ordered Sr0.5Ca0.5IrO3 [C2/m] by DFT-PBEsol (remark: doubtful) → bulk modulus 173 GPa
ScPd6Ge2 [P-62m] by PET-MAD-S 1.6 (machine-learned potential) → bulk modulus 138 GPa
CuHg2AlSe4 [Cm] by PET-OMAD-S (machine-learned potential) → bulk modulus 52 GPa
LuOI [P4/nmm], using the NpOI cell parameters by r2SCAN+D3(BJ) → bulk modulus 20 GPa
CoCu2Al4 [C2/m] by EAM (force field) (remark: doubtful: it relaxed to a cell whose proportions differ from the given one's by over 8%) → bulk modulus 99 GPa
Fe3Au5 [Cmmm] by PET-OMat-S (machine-learned potential) → bulk modulus 129 GPa
GdYAs2 [R-3m] by PET-OMat-S (machine-learned potential) → bulk modulus 70 GPa
Ge7Si4C3 [R3m] by PET-OMat-S (machine-learned potential) → bulk modulus 89 GPa
BeCP2 [I-42d] by DFT-r2SCAN → bulk modulus 45 GPa
Zn3P2O8 [P-1] by DFT-HSE06 → bulk modulus 78 GPa
Sr4Bi3SbO14 [C2/m] by SevenNet-l3i5 (machine-learned potential) → bulk modulus 102 GPa
ZrCuSi [P63/mmc] by SevenNet-0 (machine-learned potential) → bulk modulus 124 GPa
NbFeSb [P6_3mc] by SevenNet-0 (machine-learned potential) → bulk modulus 149 GPa
MgNi2 [Pnma] by DFT-HSE06 → bulk modulus 122 GPa
Y2Ru3Ag [R-3m] by PET-OMat-S (machine-learned potential) → bulk modulus 137 GPa
MoIrSi [Pnma] by PET-OMat-S (machine-learned potential) → bulk modulus 259 GPa
InAlS2Se [Cmc21] by rev-vdW-DF2 → bulk modulus 36 GPa
ordered Hf0.5Zr0.5IrCoTl [P-4m2] by DFT-PBEsol → bulk modulus 185 GPa
Ba3GeO5 [P-43m] by DFT-HSE06 → bulk modulus 77 GPa
CsNa2Bi [Pmmn], using the RbNa2Bi cell parameters by PET-MAD-S 1.6 (machine-learned potential) (remark: doubtful: it relaxed to a cell whose proportions differ from the given one's by over 8%) → bulk modulus 11 GPa
Mn2Co3GaS8 [R-3m] by DFT-PBEsol (remark: not the ground state) → bulk modulus 83 GPa
ordered MnSi0.5Ge0.5 [P2_1] by DFT-r2SCAN → bulk modulus 139 GPa
Zr4NbN4 [I4/m] by DFT-r2SCAN → bulk modulus 236 GPa
ordered GaP0.25As0.25Sb0.5 [Amm2], under 1 GPa by MACE-MPA-0 (machine-learned potential) → bulk modulus 60 GPa